According to GGA-PBEsol, the Mg2Rh(110) surface (space group I4/mmm) (film thickness 8.9 Å) (remark: doubtful) has a density of states within about 0.2 eV of the Fermi level of 0.477 states/eV per atom.

At the r²SCAN level, InGa3Sb2Bi2 (space group C2) shows a formation energy of -0.1 eV/atom.

According to HSE, the CaTa2O6(010) surface (space group C2/m) (film thickness 7.6 Å) has an electron affinity of 2.2 eV.

At the GGA-PBEsol level, CaAu10Ag2 (space group P-1) (remark: doubtful) shows a density of states within about 0.4 eV of the Fermi level of 0.254 states/eV per atom.

At the GGA-PBEsol level, Ge substituting for Al (site 6 of 8) in Al8AsSb7 (space group P3m1) (1 in 32) (remark: doubtful: the moment doesn't fit the electron count, so bands are partly filled on this k-mesh) shows a calculated gap between filled and empty levels of 0.000 eV.

At the r²SCAN level, the Ti3Sn2N5(100) surface (space group C2/m) (film thickness 5.0 Å) shows a density of states within about 0.2 eV of the Fermi level of 0.195 states/eV per atom.

At the HSE level, Cd3Zn2Te4Se (space group Cm) shows a calculated band gap of 1.5 eV.

At the GGA-PBEsol level, Zr2AgAl (space group P4/mmm) shows a density of states within about 0.4 eV of the Fermi level of 0.751 states/eV per atom.

According to PET-OMat-S (machine-learned potential), the PdNi2P(001) surface (space group Cmcm) (film thickness 9.7 Å) has a surface energy of 1.8 J/m2.

At the GGA-PBEsol level, a neutral vacant Ir site (4-fold site) in Mo2Ir3B5 (space group Imm2) (vs. pure elements, 50 atoms/cell) shows a formation energy of 3.5 eV.

At the r²SCAN level, Cd substituting for Ir in NbIr (space group P4/mmm) (1 in 16) shows a substitution energy of 1.5 eV.

According to GGA-PBEsol, a Si-for-Ga substitution (next to 1 Au and 2 Ga) in Sc3Au2Ga4 (space group C2/m) (1 out of 16) has a density of states within about 0.4 eV of the Fermi level of 0.487 states/eV per atom.

At the LDA level, a Sn-for-Sb substitution (next to 1 Al and 3 In) in In5AlAs4Sb2 (space group P1) (1 out of 4) (remark: doubtful: it includes the strain energy of another functional's geometry) shows a substitution energy of 0.7 eV.

At the SOGGA level, a Pt-for-Rh substitution in BaRhSbO6 (space group P312) (1 out of 6) (remark: doubtful: it includes the strain energy of another functional's geometry) shows a substitution energy of 0.4 eV.

At the r2SCAN+SOC level, Cd substituting for Al in TiCu2Al (space group Fm-3m) (1 in 8) shows a density of states within about 0.4 eV of the Fermi level of 0.400 states/eV per atom.

At the MVS level, a neutral C vacancy in Zr4AlC2Sb (space group P-6m2) (32-atom cell) shows a density of states within about 0.4 eV of the Fermi level of 0.436 states/eV per atom.

According to r²SCAN, PtNiCu2 (space group P4mm) (remark: doubtful) has a spin polarisation near the Fermi level of -46.36 %, a shear modulus (Hill average) of 64.96 GPa, a Young's modulus (Hill average) of 175.1 GPa, an elastic constant C11 of 301.6 GPa, an elastic constant C12 of 123.7 GPa and an elastic constant C13 of 175.2 GPa.

According to HSE, a (010) film of Pd3Te2 (about 11 Å thick, with Se for the outermost Te) has a work function of 5.0 eV.

According to MACE-MPA-0 (machine-learned potential), YScGa6Al4N12 (space group C2) has a volume of 12 Å³/atom.

At the MACE-MPA-0 (machine-learned potential) level, the ScMoB2(010) surface (space group Amm2) (film thickness 9.7 Å) shows a surface energy of 2.9 J/m2.

According to LDA, a P-for-Se substitution in AlSeI (space group C2/m) (1 out of 12) has a calculated widest gap near the Fermi level of 1.750 eV and a calculated gap between filled and empty levels of 0.000 eV.

According to HSE, Ta2Fe7NiRh2 (space group Cmm2) (near configuration) (remark: doubtful: it includes the strain energy of another functional's geometry) has an interaction energy of the pair (negative for attraction) of -0.032 eV.

According to HSE12, a sheet of MoVS4 (space group Cm) (2L) has a work function of 6.2 eV.

At the HSE level, K2PbW2O8 (space group R-3m) shows a density of 5.738 g/cm³, a mean distance to the nearest neighbour of 1.964 Å, a lattice constant a of 6.120 Å, a lattice constant c of 20.90 Å and a mean distance from W to its 4 nearest neighbours of 1.781 Å.